When the reaction Mo(CO)2(NO)* + H2 → MoH(CO)2(NO)* + H* (with that H on an atom that held the fragment) on β-Si3N4(0001) with 6.0 OH and 6.0 NH per nm², carrying the product of O-H* + Mo(MeCp)(CO)2(NO) → O-Mo(CO)2(NO)* + MeCpH (1.50 nm² surface unit cell) is calculated with r2SCAN+rVV10 (remark: the precursor's own reaction is doubtful; the slab has a lower form), the Bader partial charge on the reacting N atom in the transition-state structure is -1.84 e and the Bader partial charge on the reacting Mo atom in the transition-state structure is 1.67 e.

We ran r2SCAN+rVV10 on the reaction [C6H5N]H* + Al(iBu)3 → [C6H5N]Al(iBu)2* + isobutane (Al(iBu)3 = triisobutylaluminium) at a full inhibitor layer of aniline (bound by aniline → C6H6N* + ½ H2; 2.6 per nm²) on clean Mo(110) surface (1.54 nm² surface unit cell) and found that its Bader partial charge on the reacting N atom in the transition-state structure is -1.27 e, its Bader partial charge on the reacting H atom in the transition-state structure is 0.34 e, its Bader partial charge on the reacting Al atom in the transition-state structure is 2.35 e and its Bader partial charge on the reacting C atom in the transition-state structure is -0.57 e.